Computed values

A C atom (in a molecule with no bond to the surface; bonded to 3 H and O) of intact adsorbed Hf(MeCp)2Me(OMe) on amorphous SiO2 bearing 4.1 OH groups per square nanometer (adsorbed at an areal density of 0.69/nm²) was studied in r2SCAN ΔSCF on r2SCAN+rVV10 geometries (remark: its lab check passed, but had no case like this; one small patch, and a learned potential made the glass; the surface is metastable, as it has a lower form), where its C 1s XPS peak position on a binding-energy scale zeroed at the adsorbate-free surface's vacuum level and calibrated with one measured line equals 291.86 eV.